First-principles data

Crystal, System, Theory, Remark, Reacting C-H distance at the transition state [Å], Reacting H-Ru distance at the transition state [Å], Reacting C-Ru distance at the transition state [Å]
clean Ru(0001) surface, "reaction Hf(NMe2)4 → C8H23HfN4* + H* (by C-H scission; Hf(NMe2)4 = tetrakis(dimethylamido)hafnium) at a full inhibitor layer of (dimethylamino)trimethylsilane (bound by SiMe3(NMe2) → SiC5H14N* + ½ H2; 1.9 per nm²), 1.57 nm² cell", r²SCAN+rVV10, "the inhibitors move aside, over an unknown barrier", 1.72, 1.70, 2.57